solid C10H24Cl2GeN6 (SMILES CN(C)C(=[N][Ge]([Cl])([Cl])[N]=C(N(C)C)N(C)C)N(C)C), molecular solid crystallizing in P21/c, primitive cell containing 4 formula units by rev-vdW-DF2 → average length of the Ge–Cl bonds 2.250 Å, average length of the Ge–N bonds 1.792 Å, nearest N–H distance between neighboring molecules 2.44 Å, nearest Ge–H distance between neighboring molecules 3.19 Å, nearest Cl–H distance between neighboring molecules 2.75 Å